We ran binary-encounter-Bethe (BEB) theory on Hartree-Fock orbitals with an ωB97M-V threshold on gaseous GaCl2(NEtMe) (name: dichloro(ethylmethylamido)gallium) (remark: not checked against measurements) and found that its total electron-impact ionization cross section at the peak is 18.5 Å² and its electron impact energy at maximum σ_ion is 76 eV.

We ran HISS on fluorine incorporated in place of oxygen in a low-density amorphous InGaZnO4 network (mass density 5.53 g/cm³) (at an O site originally bonded to Ga at 1.83 Å, Zn at 1.98 Å, In at 2.16 Å, Zn at 2.49 Å, Fermi level at the conduction band minimum, against ½F2 and ½O2) (remark: a learned potential made the glass; not checked against measurements; one site in one model; in a larger cell the conduction band may take its electrons) and found that its formation energy of the defect in the -1 charge state is 0.88 eV.

We ran r2SCAN+rVV10//rev-vdW-DF2 on solid Ge3NH9 (SMILES [GeH3][N]([GeH3])[GeH3]) (molecular crystal, space group P-1, 2 formula units per primitive cell, hypothetical packing copied from the Si analogue) (remark: the same calculation in rev-vdW-DF2 missed its lab check on differences between like compounds; melting and decomposition are ignored) and found that its decadic logarithm of the saturation pressure p_sat in Pa at -125 °C is -4.4, its decadic logarithm of the saturation pressure p_sat in Pa at -75 °C is 0.5, its decadic logarithm of the saturation pressure p_sat in Pa at -25 °C is 3.4, its decadic logarithm of the saturation pressure p_sat in Pa at 25 °C is 5.3 and its sublimation point at 1 Torr is 223 K.

We ran ωB97M(2)//PBE0-D3(BJ) on the gas-phase reaction CH2Br2 → CH2Br + Br and found that its BDE_298 is 273.3 kJ mol⁻¹.

We ran HSE06 on V_O near the SiO2/Si3N4 interface (0.4 Å into the amorphous SiO2 from interface 1, at a site bonded to 2 Si) (remark: one site in one model; one charge is only metastable; not converged with the cell's size; this method missed its lab check) and found that its Fermi level above the amorphous Si3N4 VBM at which charge states +2 and 0 have equal formation energy is -0.14 eV, its separation between the amorphous Si3N4 conduction-band edge and the +2/0 trap level, E_C − E_t is 4.58 eV, its Fermi level above the amorphous SiO2 VBM at which charge states +2 and 0 have equal formation energy is 2.28 eV and its separation between the amorphous SiO2 conduction-band edge and the +2/0 trap level, E_C − E_t is 5.19 eV.

When an O atom (of a hydroxyl; neighbours Ga at 1.89 Å (which has 4 O), Ga at 2.00 Å (5 O); H at 0.973 Å; 0.97 Å from the defect) at an O vacancy holding two H (charge +2; as one H on metal and a hydroxyl; the missing O was bonded to 4 Ga; nearest metals Ga at 1.8 Å, Ga at 2.0 Å, Ga at 2.2 Å, Ga at 2.2 Å and Ga at 3.3 Å) in amorphous indium-gallium oxide (1:2 In:Ga) is calculated with HSE06 on r2SCAN geometries (remark: such values missed their lab check; a learned potential made the glass), the NQCC C_Q for ¹⁷O is 7.71 MHz and the η (EFG) is 0.57.

We ran r²SCAN on Na on Al's site in GaAl7N8 [Cm] (an ordered alloy, on the 2a site with 4 N neighbours at a mean 1.90 Å) (remark: a lower state may be missing) and found that its unpaired-electron count n_unp at a net charge of -1 is 1 and its unpaired-electron count n_unp at a net charge of -2 is 0.0.

We ran r2SCAN on HSE06 geometries on the V_Zn–H_i pair in wurtzite zinc monoxide (charge 0, spin 1/2, about C1 symmetry, nucleus: Zn with 4 O at 1.94 to 2.00 Å, 2.0 Å from the atom with the most spin, the lower in isotropic coupling's size of 2 such) and found that its quadrupole coupling constant of ⁶⁷Zn is 13.1 MHz and its Voronoi atomic spin population ρ is 0.010 electrons.